{"formula": "amorphous Zr84La16 oxide", "xc": "DFT-r2SCAN", "remark": "a learned potential made the glass", "static relative permittivity": 22.9}
{"formula": "glassy Hf9.7Zr9.7Ta9.1La3.9O67.5", "xc": "DFT-r2SCAN", "remark": "a learned potential made the glass", "static relative permittivity": 19.5}
{"formula": "glassy Ti12.1Ge10.5Ta9.2O68.2", "xc": "DFT-r2SCAN", "remark": "a learned potential made the glass", "static relative permittivity": 15.1}
{"formula": "glassy IGTO (In:Sn:Ga = 69:20:11)", "xc": "DFT-r2SCAN", "remark": "a learned potential made the glass", "static relative permittivity": 15.8}
{"formula": "amorphous Al41Hf36Si23 oxide", "xc": "DFT-r2SCAN", "remark": "a learned potential made the glass", "static relative permittivity": 10.4}
{"formula": "glassy Si22.1Al7.7Zr3.7B3.3O53N10.1", "xc": "DFT-r2SCAN", "remark": "a learned potential made the glass", "static relative permittivity": 6.25}
{"formula": "amorphous Zn74Sn14In12 oxide", "xc": "DFT-r2SCAN", "remark": "a learned potential made the glass", "static relative permittivity": 13.4}
{"formula": "glassy Zr24.7Al6.6Hf5.4La1.9O38N23.3", "xc": "DFT-r2SCAN", "remark": "a learned potential made the glass", "static relative permittivity": 23.1}
{"formula": "glassy In22.4Zn15.6Ge4.2O57.7", "xc": "DFT-r2SCAN", "remark": "a learned potential made the glass", "static relative permittivity": 14.0}
{"formula": "glassy Si17.5P9.5Ti4.8O68.3", "xc": "DFT-r2SCAN", "remark": "a learned potential made the glass", "static relative permittivity": 5.40}
{"formula": "glassy Si27.9Li8.4Zn1.9O61.8", "xc": "DFT-r2SCAN", "remark": "a learned potential made the glass", "static relative permittivity": 4.94}
{"formula": "glassy Zr17.1Hf13.3Ba11.2O30.9N27.4", "xc": "DFT-r2SCAN", "remark": "a learned potential made the glass", "static relative permittivity": 22.4}